As2 P1 Pd8 (C2/m, #12) / PET-MAD-S 1.6 (machine-learned potential) / formation energy: -0.39 eV/atom